Within ωB97M-V//ωB97X-D3(BJ), the reactant complex of the gas-phase oxidative addition RhCl(CO)2 + Si2H6 → Rh(SiH3)2Cl(CO)2 (singlet) (remark: not checked against measurements) is found to have a H_rel (298 K, separated reactants as zero) of -91.9 kJ mol⁻¹.
the product complex of the gas-phase abstraction Pt(CH3)2(cod) + OH → Pt(CH2)(CH3)(cod) + H2O (doublet; cod: 1,5-cyclooctadiene) was studied in PBE0-D3(BJ)//ωB97X-D3(BJ) (remark: not checked against measurements), where its H_rel (298 K, separated reactants as zero) equals -112.2 kJ mol⁻¹.
an intermediate of the gas-phase ligand exchange MoOCl3 + AlH(CH3)2 → MoH(O)Cl2 + Al(CH3)2Cl (doublet, with both the old and the new bonds) was studied in PBE0-D3(BJ)//ωB97X-D3(BJ) (remark: not checked against measurements), where its H_rel (298 K, separated reactants as zero) equals -166.0 kJ mol⁻¹.
the reactant complex of the gas-phase protolysis Ni(acac)2 + N2H4 → Ni(NH2NH)(acac) + Hacac (triplet; Hacac: acetylacetone (enol), acac: acetylacetonate) was studied in ωB97M-V//ωB97X-D3(BJ) (remark: not checked against measurements; a ground state's spin is unsure), where its H_rel (298 K, separated reactants as zero) equals -87.9 kJ mol⁻¹.
the product complex of the gas-phase protolysis RhCp(CO)2 + HI → RhI(CO)2 + CpH (multiplicity = 1) was studied in r2SCAN-D4//ωB97X-D3(BJ) (remark: not checked against measurements), where its H_rel (298 K, separated reactants as zero) equals -46.3 kJ mol⁻¹.
the reactant complex of the gas-phase oxidative addition Ru(CH3)Cp(CO) + SiH2Cl2 → RuH(SiHCl2)(CH3)Cp(CO) (multiplicity = 1) was studied in PBE0-D3(BJ)//ωB97X-D3(BJ) (remark: not checked against measurements), where its H_rel (298 K, separated reactants as zero) equals -63.1 kJ mol⁻¹.
the product adduct in the gas-phase ligand-exchange reaction of HfCl₄ with Al(CH₃)₃ to give Hf(CH₃)Cl₃ and Al(CH₃)₂Cl (multiplicity = 1) was studied in PBE0-D3(BJ)//ωB97X-D3(BJ) (remark: not checked against measurements), where its H_rel (298 K, separated reactants as zero) equals -78.6 kJ mol⁻¹.
the reactant complex of the gas-phase oxidative addition MoCp2 + SiH4 → MoH(SiH3)Cp2 (on the triplet surface) was studied in PBE0-D3(BJ)//ωB97X-D3(BJ) (remark: not checked against measurements), where its H_rel (298 K, separated reactants as zero) equals -10.9 kJ mol⁻¹.
the prereactive complex in the gas-phase abstraction reaction of RhCl(CO)₂ with SiCl₃ forming Rh(CO)₂ and SiCl₄ (doublet state) was studied in PBE0-D3(BJ)//ωB97X-D3(BJ) (remark: not checked against measurements), where its H_rel (298 K, separated reactants as zero) equals -170.6 kJ mol⁻¹.
the pre-reactive complex in the gas-phase reaction of Si(OCH₃)₃(CH₂CH₂CH₃) with Si(O)(OSiH₃)₃ to give Si(OCH₃)₃(CH₂CH₂CH₂) and Si(OH)(OSiH₃)₃ (doublet; second reactant: a molecular model of a non-bridging oxygen, which is an Si-O radical; surface modeled: silica) was studied in PBE0-D3(BJ)//ωB97X-D3(BJ) (remark: not checked against measurements), where its H_rel (298 K, separated reactants as zero) equals -37.6 kJ mol⁻¹.
the pre-addition complex of MoOCl₄ with N₂H₄ en route to Mo(NH₂NH)(OH)Cl₄ in the gas phase (multiplicity = 1) was studied in PW6B95-D3(BJ)//ωB97X-D3(BJ) (remark: not checked against measurements), where its H_rel (298 K, separated reactants as zero) equals -87.9 kJ mol⁻¹.
the product complex of the gas-phase ligand exchange BCl3 + Al(N(CH3)2)3 → BCl2N(CH3)2 + Al(N(CH3)2)2Cl (multiplicity = 1) was studied in ωB97M-V//ωB97X-D3(BJ) (remark: not checked against measurements), where its H_rel (298 K, separated reactants as zero) equals -308.8 kJ mol⁻¹.
the product complex of the gas-phase ligand exchange Rh(hfac)(CO)2 + AlH3 → RhH(CO)2 + AlH2(hfac) (singlet; hfac: hexafluoroacetylacetonate) was studied in r2SCAN-D4//ωB97X-D3(BJ) (remark: not checked against measurements), where its H_rel (298 K, separated reactants as zero) equals -266.0 kJ mol⁻¹.
an intermediate of the gas-phase reaction Hf(N(CH3)2)3Cp + SiH(NH2)3 → HfH(N(CH3)2)2Cp + Si(NH2)3(N(CH3)2) (singlet, with both the old and the new bonds; second reactant: a molecular model of a hydride on nitride; surface modeled: silicon nitride) was studied in r2SCAN-D4//ωB97X-D3(BJ) (remark: not checked against measurements), where its H_rel (298 K, separated reactants as zero) equals -18.1 kJ mol⁻¹.
Within PW6B95-D3(BJ)//ωB97X-D3(BJ), the complex between the products IrCl(CO)₃ and CH₃CHCH₂ of the gas-phase Ir(CH₂CHCH₂)(CO)₃ + HCl protolysis (multiplicity = 1) (remark: not checked against measurements) is found to have a H_rel (298 K, separated reactants as zero) of -89.0 kJ mol⁻¹.
the reactant complex of the gas-phase reaction Ru(tmm)(CO)2 + Si(OH)3(Si(OH)3) → Ru(Si(OH)3)2(tmm)(CO)2 (singlet; second reactant: a molecular model of an oxygen vacancy, which is an Si-Si bond; surface modeled: silica; tmm: trimethylenemethane) was studied in PW6B95-D3(BJ)//ωB97X-D3(BJ) (remark: not checked against measurements), where its H_rel (298 K, separated reactants as zero) equals -85.4 kJ mol⁻¹.
Within PW6B95-D3(BJ)//ωB97X-D3(BJ), the product complex of the gas-phase reaction Si(CH3)2(N(CH3)2)2 + B(OH)(OSiH3)2 → Si(CH3)2(N(CH3)2)(OB(OSiH3)2) + HN(CH3)2 (singlet; second reactant: a molecular model of boron's hydroxyl; surface modeled: silica) (remark: not checked against measurements) is found to have a H_rel (298 K, separated reactants as zero) of -116.4 kJ mol⁻¹.
the pre-reactive complex in the gas-phase reaction of CH₃CH₂SH with Si(O)(OSiH₃)₃ to give CH₃CHSH and Si(OH)(OSiH₃)₃ (doublet; second reactant: a molecular model of a non-bridging oxygen, which is an Si-O radical; surface modeled: silica) was studied in ωB97M-V//ωB97X-D3(BJ) (remark: not checked against measurements), where its H_rel (298 K, separated reactants as zero) equals -67.6 kJ mol⁻¹.
Within r2SCAN-D4//ωB97X-D3(BJ), the reactant complex of the gas-phase protolysis WCl5 + HN(CH3)2 → W(N(CH3)2)Cl4 + HCl (doublet) (remark: not checked against measurements; strong spin-orbit coupling is left out) is found to have a H_rel (298 K, separated reactants as zero) of -123.9 kJ mol⁻¹.
Within PW6B95-D3(BJ)//ωB97X-D3(BJ), the product adduct in the gas-phase ligand-exchange reaction of TaCl₅ with Al(C₂H₅)₃ to give Ta(C₂H₅)Cl₄ and Al(C₂H₅)₂Cl (multiplicity = 1) (remark: not checked against measurements) is found to have a H_rel (298 K, separated reactants as zero) of -132.1 kJ mol⁻¹.
the product complex of the gas-phase silylation Ru(dmpd)2 + SiH4 → Ru(SiH3)(dmpd) + Hdmpd (singlet; Hdmpd: 2,4-dimethyl-1,3-pentadiene, dmpd: 2,4-dimethylpentadienyl) was studied in PBE0-D3(BJ)//ωB97X-D3(BJ) (remark: not checked against measurements), where its H_rel (298 K, separated reactants as zero) equals -85.2 kJ mol⁻¹.
Within PBE0-D3(BJ)//ωB97X-D3(BJ), the reactant complex of the gas-phase ligand exchange RhCl(CO)2 + Si2H6 → RhH(CO)2 + SiH3SiH2Cl (singlet) (remark: not checked against measurements) is found to have a H_rel (298 K, separated reactants as zero) of -91.9 kJ mol⁻¹.
Within r2SCAN-D4//ωB97X-D3(BJ), the complex between the products Ni(CH₂CHCH₂)Cl and CH₃CHCH₂ of the gas-phase Ni(CH₂CHCH₂)₂ + HCl protolysis (multiplicity = 1) (remark: not checked against measurements) is found to have a H_rel (298 K, separated reactants as zero) of -112.8 kJ mol⁻¹.
the product adduct in the gas-phase ligand-exchange reaction of Ga(CH₃)₃ with AlH(CH₃)₂ to give GaH(CH₃)₂ and Al(CH₃)₃ (multiplicity = 1) was studied in r2SCAN-D4//ωB97X-D3(BJ) (remark: not checked against measurements), where its H_rel (298 K, separated reactants as zero) equals -111.3 kJ mol⁻¹.
the reactant complex of the gas-phase abstraction Ir(MeCp)(cod) + OH → Ir(cyclo[C(CH2)CHCHCHCH])(cod) + H2O (doublet; cod: 1,5-cyclooctadiene) was studied in PW6B95-D3(BJ)//ωB97X-D3(BJ) (remark: not checked against measurements), where its H_rel (298 K, separated reactants as zero) equals -62.7 kJ mol⁻¹.
the product complex of the gas-phase ligand exchange MoO2Br2 + Zn(C2H5)2 → MoO2(C2H5)Br + Zn(C2H5)Br (singlet) was studied in r2SCAN-D4//ωB97X-D3(BJ) (remark: not checked against measurements), where its H_rel (298 K, separated reactants as zero) equals -98.5 kJ mol⁻¹.
the product complex of the gas-phase abstraction Ni(tmeda)Cl2 + H → Ni(tmeda)Cl + HCl (doublet; tmeda: tetramethylethylenediamine) was studied in r2SCAN-D4//ωB97X-D3(BJ) (remark: not checked against measurements), where its H_rel (298 K, separated reactants as zero) equals -108.8 kJ mol⁻¹.
the reactant complex of the gas-phase protolysis RhCl(CO)2 + HCOOH → Rh(HCOO)(CO)2 + HCl (singlet) was studied in r2SCAN-D4//ωB97X-D3(BJ) (remark: not checked against measurements), where its H_rel (298 K, separated reactants as zero) equals -136.6 kJ mol⁻¹.
the reactant complex of the gas-phase ligand exchange RhCl(CO)2 + AlH(CH3)2 → RhH(CO)2 + Al(CH3)2Cl (singlet) was studied in ωB97M-V//ωB97X-D3(BJ) (remark: not checked against measurements), where its H_rel (298 K, separated reactants as zero) equals -168.7 kJ mol⁻¹.
the product complex of the gas-phase ligand exchange ZrF4 + AlI3 → ZrF3I + AlFI2 (singlet) was studied in r2SCAN-D4//ωB97X-D3(BJ) (remark: not checked against measurements), where its H_rel (298 K, separated reactants as zero) equals -137.2 kJ mol⁻¹.
Within r2SCAN-D4//ωB97X-D3(BJ), a reaction intermediate (MoO₂I₂ + SiCl₂ → MoO₂(SiCl₂I)I, insertion, gas phase) (total spin 0, having both the existing and the new bonds) (remark: not checked against measurements) is found to have a H_rel (298 K, separated reactants as zero) of -95.9 kJ mol⁻¹.
Within r2SCAN-D4//ωB97X-D3(BJ), the product complex of the gas-phase ligand exchange Ru(CH3)Cp(CO)2 + BH3 → RuHCp(CO)2 + BH2CH3 (multiplicity = 1) (remark: not checked against measurements) is found to have a H_rel (298 K, separated reactants as zero) of -115.3 kJ mol⁻¹.